Simulation summary

Crystal  Case  Functional  Remark  Mean length of the C-Ti bonds to the surface [Å]  Mean length of the N-Ti bonds to the surface [Å]  Mean Bader charge of a molecule's largest adsorbed fragment [e]  Change in the cell's dipole moment from the uninhibited surface (positive if its positive end points outward) [e Å]
bare TiN(100) surface  inhibitor layer of butyl(dimethylamino)dimethylsilane (bound by SiMe2(nBu)(NMe2) → SiC8H20N* + ½ H2), 1.78 nm² supercell, coverage of 0.6 molecules/nm²  r2SCAN+rVV10  this layer may not form  2.21  2.42  -0.64  0.13